Computed values

Crystal; System; Theory; Remark; Result
In-Ga-Zn oxide (amorphous, 4:1:1 metal atomic ratio); "O atom (bonded to 2 In and 1 Ga; 1.79 Å from the defect) at interstitial H (charge -1; as a hydroxyl; nearest metals In at 2.6 Å, In at 2.6 Å, In at 2.7 Å, Ga at 3.1 Å and In at 3.1 Å)"; r2SCAN; "not checked against measurements; a learned potential made the glass; metals trap two of the electrons, and in HSE06 such forms are almost never as stable as charge +1; includes a lasting rearrangement of the glass; without the cell's charged background, about 0.2 eV higher per unit of positive charge; with the core hole its sign may differ"; "initial-state ΔBE(O 1s) vs. the O mean in the defect-free film -0.07 eV; defect-induced initial-state shift in the O 1s binding energy of the same atom -0.42 eV"
In-Ga-Zn oxide (amorphous, 1:3:6 metal atomic ratio); "H atom (neighbours Zn at 1.63 Å (which has 2 O), Zn at 1.69 Å (3 O); nearest O at 2.59 and 2.66 Å) at an O vacancy holding one H (charge 0; as H on metal; the missing O was bonded to 1 Ga and 3 Zn; nearest metals Zn at 1.6 Å, Ga at 1.8 Å, Zn at 2.2 Å, Zn at 2.7 Å and Zn at 3.5 Å)"; LAK on r²SCAN geometries; "not checked against measurements; a learned potential made the glass; this form is never the stable one in HSE06"; "isotropic hyperfine coupling a_iso(¹H) 151 MHz; smallest-magnitude principal value of the ¹H hyperfine tensor 147 MHz; ¹H HFCC (intermediate-magnitude principal component) 149 MHz; largest-magnitude principal value of the ¹H hyperfine tensor 155 MHz"